{"compound": "RbCrP2Se2S5", "space_group": "C2", "method": "r2SCAN+rVV10", "electron effective mass m* [m0]": 3.70}
{"compound": "Sr3GeO5", "space_group": "I4/mcm", "method": "r2SCAN meta-GGA", "electron effective mass m* [m0]": 0.42}
{"compound": "CuFeF6", "space_group": "Fm-3m", "method": "r2SCAN+U", "electron effective mass m* [m0]": 1.50}
{"compound": "Cu2O(SeO4)", "space_group": "C2/m", "method": "r2SCAN meta-GGA", "electron effective mass m* [m0]": 8.50}
{"compound": "Sr3SmRhO6", "space_group": "R-3c", "method": "r2SCAN meta-GGA", "electron effective mass m* [m0]": 4.10}
{"compound": "KCrF6", "space_group": "R-3", "method": "r2SCAN+U", "electron effective mass m* [m0]": 13.00}
{"compound": "K2DyHoSe4", "space_group": "P2/m", "method": "r2SCAN+rVV10", "electron effective mass m* [m0]": 0.52}
{"compound": "K4BiNp3O12", "space_group": "C2/m", "method": "r2SCAN meta-GGA", "electron effective mass m* [m0]": 5.60}